B in place of one Ti atom 2.2 Å below the TiN(100) surface, B relaxes off the site; rev-vdW-DF2 (remark: this method missed its lab check on pure metals; run without spin, though it may be magnetic); substitution energy of B for Ti (B referenced to gas-phase BH3 minus 3/2 H2, Ti to solid Ti): 3.23 eV
one C atom filling a monovacancy 0.3 Å beneath the Ru(10-11) surface, C does not stay on-site when relaxed; rev-vdW-DF2 (remark: this method missed its lab check on pure metals); E_sub (C from CH4(g) − 2 H2(g), Ru to Ru(s)): 2.31 eV; ΔE_seg (this site minus the equivalent site at 4.4 Å depth): -2.23 eV
Rh_Ni in NiSi(111) (Ni/Si-terminated, site depth 1.7 Å), c > a > b cell setting; rev-vdW-DF2 (remark: this method missed its lab check on pure metals); substitution energy of Rh for Ni relative to solid Rh and ferromagnetic bulk Ni: -0.48 eV; ΔE_seg (this site minus the equivalent site at 4.0 Å depth): -0.04 eV
B in place of one N atom in the top plane of the N-terminated ε-TaN(10-11) surface; RPBE on rescaled rev-vdW-DF2 geometries (remark: the same calculation in rev-vdW-DF2 missed its lab check on pure metals); substitution energy (B taken from gaseous BH3 minus 3/2 H2, N returned to gaseous NH3 minus 3/2 H2): 1.52 eV; ΔE_seg (this site minus the equivalent site at 4.8 Å depth): 0.97 eV
B-doped stepped Ir(211) (one dopant atom on the Ir site 4.6 Å below the surface), B does not stay on-site when relaxed; rev-vdW-DF2 (remark: this method missed its lab check on pure metals); substitution energy of B for Ir (B referenced to gas-phase BH3 minus 3/2 H2, Ir to solid Ir): 0.64 eV
Al-terminated θ-CuAl2(001) with one Cu atom 3.5 Å below the surface replaced by Ge; RPBE on rescaled rev-vdW-DF2 geometries (remark: the same calculation in rev-vdW-DF2 missed its lab check on pure metals); E_f(Ge_Cu) with respect to solid Ge and Cu: 1.23 eV
single S impurity on a subsurface Ni site 1.7 Å deep in ferromagnetic Ni(100), S does not stay on-site when relaxed; r2SCAN+rVV10 on rescaled rev-vdW-DF2 geometries (remark: the same calculation in rev-vdW-DF2 missed its lab check on pure metals; metastable, as the impurity lies over 1 eV lower away from the site); energy of substituting sulfur from gaseous H2S less H2 for nickel, with the removed atom going to ferromagnetic solid nickel: 0.22 eV; ΔE_seg (this site minus the equivalent site at 5.2 Å depth): -0.29 eV
one Zn atom filling a monovacancy 4.4 Å beneath the W(110) surface; r2SCAN+rVV10 on rescaled rev-vdW-DF2 geometries (remark: the same calculation in rev-vdW-DF2 missed its lab check on pure metals); E_f(Zn_W) with respect to solid Zn and W: 1.19 eV
one hafnium atom incorporated in MnP-type RhSi at the silicon lattice site 1.4 Å below the (011) surface terminated by silicon, c > a > b cell setting; rev-vdW-DF2 (remark: this method missed its lab check on pure metals; a whole plane shifted sideways, so it may depend on the slab's size); E_f(Hf_Si) with respect to solid Hf and Si: 0.98 eV
Sn in place of one Si atom in the top plane of the Si-terminated tetragonal WSi2(112) surface; RPBE on rescaled rev-vdW-DF2 geometries (remark: the same calculation in rev-vdW-DF2 missed its lab check on pure metals); substitution energy referenced to solid α-Sn and solid Si: -0.47 eV; ΔE_seg (this site minus the equivalent site at 4.4 Å depth): -2.65 eV
Ti in place of one Mo atom 1.5 Å below the Si-terminated Mo3Si(110) surface; r2SCAN+rVV10 on rescaled rev-vdW-DF2 geometries (remark: the same calculation in rev-vdW-DF2 missed its lab check on pure metals); E_f(Ti_Mo) with respect to solid Ti and Mo: -0.85 eV; ΔE_seg (this site minus the equivalent site at 4.1 Å depth): 0.02 eV
one As atom filling a monovacancy 2.2 Å beneath the Nb(110) surface; r2SCAN+rVV10 on rescaled rev-vdW-DF2 geometries (remark: the same calculation in rev-vdW-DF2 missed its lab check on pure metals); substitution energy of As for Nb (As referenced to gas-phase AsH3 minus 3/2 H2, Nb to solid Nb): -1.43 eV; ΔE_seg (this site minus the equivalent site at 4.6 Å depth): 0.54 eV
In_Cu in the outermost atomic layer of Cu(100); RPBE on rescaled rev-vdW-DF2 geometries (remark: the same calculation in rev-vdW-DF2 missed its lab check on pure metals); substitution energy of In for Cu (In referenced to gas-phase InH3 minus 3/2 H2, Cu to solid Cu): -2.31 eV; ΔE_seg (this site minus the equivalent site at 5.4 Å depth): -0.95 eV
Cu on Ti's site in amorphous TiSi, mean over sites; RPBE on r2SCAN geometries (remark: not checked against measurements; a learned potential made the glass); substitutional formation energy referenced to bulk Cu and bulk Ti: 1.37 eV
In substituting for one Si atom in the top layer of the Co/Si-terminated CoSi(100) surface; rev-vdW-DF2 (remark: this method missed its lab check on pure metals; the clean slab may be magnetic); substitution energy of In for Si (In referenced to gas-phase InH3 minus 3/2 H2, Si to solid Si): -1.41 eV
Cl in place of one Al atom 4.2 Å below the Al/Ru-terminated RuAl(110) surface; RPBE on rescaled rev-vdW-DF2 geometries (remark: the same calculation in rev-vdW-DF2 missed its lab check on pure metals); substitution energy of Cl for Al (Cl referenced to gas-phase HCl minus ½ H2, Al to solid Al): 5.42 eV